Computed values

reaction IrCl(CO)3(g) + 1/4 Si2H6(g) → Ir(s) + 1/2 SiCl2(g) + 3 CO(g) + 3/4 H2(g)
functional: RPBE//rev-vdW-DF2
remark: this method missed its lab check, putting depositions too far uphill
reaction energy without zero-point or thermal corrections: 1.96 eV
free energy change of the reaction at 200 °C, 1 bar of each gas: -0.14 eV
free energy change of the reaction at 300 °C, 1 bar of each gas: -0.54 eV
free energy change of the reaction at 400 °C, 1 bar of each gas: -0.93 eV

product adduct in the gas-phase ligand-exchange reaction of AlCl₃ with Al(C₂H₅)₃ to give Al(C₂H₅)Cl₂ and Al(C₂H₅)₂Cl, singlet state
functional: ωB97X-D3(BJ)
Al–Cl distance (bond broken in the reaction): 2.27 Å
Al–Cl Mayer BO (bond cleaved in the reaction): 0.68
Al–C distance (bond broken in the reaction): 4.10 Å
Al–C Mayer BO (bond cleaved in the reaction): 0.00
distance between the Al and C atoms that become bonded in the reaction: 1.93 Å
Al-C MBO (bond formed on reaction): 1.11

H_i in a-In-Zn-O (In:Zn = 1:1), 162-atom supercell, sample 1
functional: r2SCAN + transition-state theory
remark: a learned potential made the glass; not checked against measurements
H/D isotope effect on diffusivity (DH/DD) at 100 °C: 1.7
H/D isotope effect on diffusivity (DH/DD) at 200 °C: 1.6
H/D isotope effect on diffusivity (DH/DD) at 300 °C: 1.6
H/D isotope effect on diffusivity (DH/DD) at 400 °C: 1.5

NCCN(a) → 2 CN(a) over Ru(0001)
functional: r2SCAN+rVV10//rev-vdW-DF2
remark: not checked against measurements
ΔE_rxn (species adsorbed separately): -1.44 eV

tetragonal P42/nmc phase of HfO₂ with Al (12.5% of cation sites) and Si (6.25% of cation sites), charge-balanced by vacancies on 3.12% of the O sublattice, σ = 0, single SQS configuration, Hf₂₆Al₄Si₂O₆₂
functional: DFT (LDA)
remark: the same calculation in r2SCAN+rVV10 missed its lab check; the tetragonal cell is distorted, and is tetragonal only on average
mean strain-clamped static permittivity, electronic plus ionic: 26.9
lowest principal static dielectric constant at constant strain: 21.2
intermediate principal static dielectric constant at constant strain: 26.4
greatest principal value of the static relative permittivity tensor at zero strain change: 33.1

reaction Al(Cp)* → Al* + (Cp)* on Al/Ni-terminated NiAl(110)
functional: rev-vdW-DF2
remark: this method missed its lab check
activation barrier relative to the adsorbed reactant: 1.65 eV
saddle-point energy with respect to the gaseous reactant: -0.70 eV

clean (100)-oriented tungsten surface, one impact of a neutral 8 eV He atom, incident along the normal, on a line that passes 0.93 Å from W at the top and 1.44 Å from W 1.5 Å below the top, slab at 0 K, at the moment of the greatest force on the projectile
functional: DFT-r2SCAN
remark: not checked against measurements; one trajectory, not a mean
E_pot − E_pot(slab at rest, projectile at ∞): 4.87 eV

C₂H₄(ads) → CH₂CH(ads) + H(ads) on Si-terminated NiSi₂(111)
functional: r2SCAN+rVV10//rev-vdW-DF2
remark: not checked against measurements
ΔE_rxn (species adsorbed separately): 0.36 eV

c-boron arsenide, B-site Mg (MgB), charge state -1, free-carrier scattering neglected
functional: r2SCAN + T-matrix and Boltzmann transport
remark: this method missed its lab check on dopants that give free carriers
lattice contribution to the thermal conductivity at 300 K with 1 × 10¹⁷ defects per cm³: 1410 W/(m·K)
kL (300 K, defect conc. 1e18 cm⁻³): 1140 W/(m·K)
phonon contribution to the thermal conductivity at 300 K with 1 × 10¹⁹ defects per cm³: 475 W/(m·K)
κL at 300 K with 1 × 10²⁰ defects/cm³: 130 W/(m·K)
lattice thermal conductivity at 300 K for a defect concentration of 1 × 10²¹ cm⁻³: 44.9 W/(m·K)

surface reaction SiH₃SiH₂_ads → SiH₃_ads + SiH₂_ads at the Co/Si-terminated (110) surface of CoSi₂
functional: harmonic transition-state theory on optB88-vdW//rev-vdW-DF2
remark: the same calculation in rev-vdW-DF2 missed its lab check on barriers; a bond is so stretched that an adsorbate may be little more than its pieces; the barrier may be far too high, as the path may not begin at the reactant's lowest pose; an earlier saddle may be higher
log10(kf/s⁻¹) at 200 °C: 7.2
log10(kf/s⁻¹) at 300 °C: 8.1
log10(kf/s⁻¹) at 400 °C: 8.8

vanadium carbide (space group No. 225)
functional: DFT-r2SCAN
remark: run without spin, though r2SCAN would give the crystal moments
bulk modulus B (uniform strain, no internal relaxation): 322 GPa

Rh₂Si (space group No. 62), vacancy-mediated Rh self-diffusion jump, jump distance 2.8 Å, (Δx, Δy, Δz) = (-0.18, -0.5, -0.23) fractional, start: Rh on 4c, dNN(Rh-Si) = 2.47 Å, end: Rh on 4c, dNN(Rh-Si) = 2.39 Å
functional: DFT-r2SCAN
remark: not checked against measurements
migration barrier: 1.51 eV
migration energy of the reverse jump, Em,rev: 1.55 eV

InGaZnO₄ in the amorphous state, O atom (bonded to 2 In and 1 Ga; 2.80 Å from the defect) at an O vacancy holding one H (charge -1; as H on metal; the missing O was bonded to 2 Ga and 1 Zn; nearest metals In at 2.0 Å, In at 2.1 Å, In at 2.4 Å, Ga at 2.8 Å and Ga at 3.5 Å)
functional: LAK on r2SCAN geometries
remark: such values missed their lab check; a learned potential made the glass; it may ionize in a larger cell; metals trap two of the electrons, and in HSE06 such forms are almost never as stable as charge +1
¹⁷O NMR quadrupolar coupling parameter C_Q: 5.31 MHz

bare Si(100), with buckled dimers (p(2×2)), etch step ClF3(g) → ClF (near the surface, with no covalent bond to it) + 2 F (each on 1 Si) (ClF3 breaking its Cl-F bond), 1.18 nm² cell
functional: rev-vdW-DF2//r2SCAN+rVV10
remark: not checked against measurements
E(product) − E(separated reactants): -7.57 eV

Mo(110) slab, initially bare, with F surface coverage of 7.2 atoms per square nanometre, removal of one surface atom as Mo(g), periodic surface cell, 0.84 nm² in area
functional: RPBE//r2SCAN+rVV10
remark: not checked against measurements; an upper bound
removal energy of the most easily removed site found, with surface species providing any ligands: 5.91 eV

MgO (space group Fm-3m), Hf on Mg's site, in its lowest form at each charge
functional: DD-r2SCAN
remark: not checked against measurements
(0/+) CTL above the VBM: 7.55 eV
shift per unit pressure of the (+1/0) defect level measured from the valence band edge, ET − EV: 6 meV/GPa
rate of change with pressure of EC − ET for the (+1/0) level: 59 meV/GPa

amorphous SiO₂ surface with an OH density of 4.1 nm⁻², reaction O-H* + O-AlMe(OiPr)* → (O)2Al(OiPr)* + CH4 (later ligand exchange; following O-H* + AlMe2(OiPr) → O-AlMe(OiPr)* + CH4; the grafted Al is bonded to one O and one OH of the surface), slab model with a 1.45 nm² lateral cell
functional: transition-state theory on r2SCAN+rVV10
remark: this method missed its lab check on barriers; a higher saddle may lie on the way; one patch of a glass that a learned potential made
decadic logarithm of the kinetic constant for passing over the barrier, k in s⁻¹, at 100 °C: 1.4
decadic logarithm of the kinetic constant for passing over the barrier, k in s⁻¹, at 200 °C: 3.7
decadic logarithm of the kinetic constant for passing over the barrier, k in s⁻¹, at 300 °C: 5.2
decadic logarithm of the kinetic constant for passing over the barrier, k in s⁻¹, at 400 °C: 6.3

solid Cu(C8H5F3NO)2 (C8H5F3NO has SMILES [O-]C(=Cc1ccccn1)C(F)(F)F), molecular crystal, space group P1̄, Z = 2 in the primitive cell
functional: r2SCAN+rVV10//rev-vdW-DF2
remark: the same calculation in rev-vdW-DF2 missed its lab check on differences between like compounds; melting and decomposition are ignored
log10 of the vapor pressure in Pa at 25 °C: -9.7
log10 of the vapor pressure in Pa at 125 °C: -2.7
log10 of the vapor pressure in Pa at 175 °C: -0.4
log10 of the vapor pressure in Pa at 225 °C: 1.5
temperature at which the vapour pressure of the solid reaches 1 Torr: 518 K

amorphous In-Ga-Zn oxide (In:Ga:Zn = 5:1:3), O atom (bonded to 4 In at 2.11 to 2.58 Å), defect-free, quenched sample 3
functional: DFT-r2SCAN
remark: such values missed their lab check; a learned potential made the glass; the sign means little, as η is near 1
¹⁷O NMR quadrupolar coupling parameter C_Q: 0.84 MHz
quadrupolar asymmetry: 0.92

Al₂O₃ in the amorphous state, one Ar atom, transition state at a single cell's bottleneck: centre to nearest atom of the empty glass 1.87 Å, ring composition 5 Al and 5 O, shortest guest–glass separation Ar···O 2.41 Å
functional: r2SCAN+rVV10
remark: a learned potential made the glass; bonds of the glass change
rigid-host harmonic ω_max of the guest: 340 1/cm
2nd highest harmonic frequency of the guest (host atoms fixed): 280 1/cm

TaF₃(NH₂) → TaF₃ + NH₂ (gas phase)
functional: PBE0-D3(BJ)//ωB97X-D3(BJ)
remark: not checked against measurements
bond dissociation energy (BDE) at 0 K: 3.79 eV

the gas-phase dissociative electron attachment e⁻ + SbH2Ph → SbH2 + Ph⁻
functional: ωB97M-V//ωB97X-D3(BJ)
remark: not checked against measurements
reaction threshold energy from thermochemistry at 0 K: 1.68 eV

ZnO (P63mc) with Nb on 6.25% of the Zn sites (2.6×10²¹ cm⁻³), periodic array of neutral dopants, at the undoped r2SCAN lattice, no spin-orbit coupling
functional: LAK on r2SCAN geometries
remark: not checked against measurements
shift of the lowest majority-spin VBM-derived level upon doping: -0.556 eV
spectral weight carried by the lowest level split from the top of the valence band, for majority spin: 8 %
shift of the second-lowest majority-spin VBM-derived level upon doping: -0.013 eV
2nd-lowest Ev sublevel spectral weight (majority spin): 72 %

gas-phase reaction WF4 + NH3 → WF3(NH2) + HF
functional: r2SCAN-D4//PBE0-D3(BJ)
remark: not checked against measurements; the program warned about an electronic state
reaction enthalpy at 298 K: 45.3 kJ/mol

nitrogen interstitial at the Σ75 asymmetric grain boundary (3 4̄ 0)/(2 1̄1 10) in face-centered cubic copper, misorientation angle 52.2°, rank 12 among 90 sites, lowest MLIP energy first, solute density 1.04 nm⁻²
functional: DFT-PBEsol
remark: not checked against measurements
segregation energy, E_seg = E(segregated) − E(most stable site in bulk Cu): -0.63 eV

monoclinic hafnia, Zr-vacancy pair (ZrHf–VO), O site type: 3 × Hf at mean 2.08 Å, spin polarization 0 μB at q = +2 and 1 μB at q = +1
functional: HISS
remark: such values missed their lab check
spectral width of the emission at T = 0 K (e⁻ capture, initial q = +2): 0.52 eV

amorphous In-Ga oxide (In:Ga = 3:1), In atom (bonded to 6 O at 2.09 to 2.35 Å), defect-free, quenched sample 3
functional: HSE06 on r2SCAN geometries
remark: such values missed their lab check, which had only other elements; a learned potential made the glass
¹¹⁵In quadrupole coupling C_Q (eQV_zz/h): 177 MHz

4H-SiC (space group P63mc), Fe on Si's site, 4H polytype, charge -2, spin 2, on the hexagonal site of Si, about Cs symmetry, nucleus: C with 3 Si at 1.82 to 1.83 Å and 1 Fe at 2.04 Å, 2.04 Å from the atom with the most spin
functional: r2SCAN on HSE06 geometries
remark: sensitive to the k-mesh
spin density integrated over the atom's Voronoi cell: 0.078 electrons

a-InGaZnO (In:Ga:Zn = 2:1:1), Zn atom (neighbours O at 1.92, 1.98, 1.99 and 2.06 Å; nearest metal Zn at 2.71 Å), quenched, defect-free, sample ID 6
functional: r2SCAN ΔSCF
remark: not checked against measurements; a learned potential made the glass
Zn 2p core-level shift (CLS) from the mean Zn binding energy in the pristine film: -0.02 eV

gaseous SeMe(OH)
functional: PBE0-D3(BJ)
Se-C bond length (central atom to ligand): 1.932 Å
Se-O bond length (central atom to ligand): 1.804 Å
IAO net atomic charge on the central selenium atom: 0.42 e
atoms-in-molecules (AIM) charge of the central Se atom: 0.57 e

cyclo[C(CH₂CH₃)(SiH₂)CHCHCHCH]* dissociation to (EtCp)* and SiH₂* over Ru/Si-terminated RuSi(110) in the CsCl structure
functional: rev-vdW-DF2
length of the breaking C-Si bond in the transition state: 2.86 Å
magnitude of the imaginary vibrational wavenumber at the saddle point, slab kept rigid: 118 1/cm
transition-state net Bader charge of the adsorbate: 0.11 e
E_ZPE(TS) − E_ZPE(IS): -0.07 eV

amorphous Si-O-C network in which 9% of the atoms are C and none are H (model stoichiometry Si₄₂C₁₀O₆₄), reaction Si-O + H2O → Si-OH + H-O of one molecule with one Si-O bond, local geometry of one site selected for a low transition state: Si–O 1.67 Å, Si–O–Si 133°, 4 O nearest neighbours at the attacked Si, 2 Si at the leaving O
functional: rev-vdW-DF2 on r2SCAN+rVV10 geometries
remark: the same calculation in r2SCAN+rVV10 missed its lab check on reaction energies; the glass is a bond-switching model
ΔEr with respect to the isolated gas molecule and the empty glass host (exothermic if < 0): -1.18 eV